Calculated properties

| Crystal | Functional | Energy to give off solid S [eV per atom] | Mass that the first step gives off as S [%] |
|---|---|---|---|
| CuAu-type copper gallium sulfide | r2SCAN | 1.25 | 21.7 |